Ba4ZnPu3O12 (space group P-1) by r2SCAN+U => nearest neighbours (Pu–O) 2.06 Å, nearest neighbours (Zn–O) 2.10 Å, nearest neighbours (Ba–O) 2.79 Å
Rb2KPb2F7 (space group C2/m) by r2SCAN meta-GGA => nearest neighbours (Pb–F) 2.30 Å, nearest neighbours (Rb–F) 2.70 Å, nearest neighbours (K–F) 2.81 Å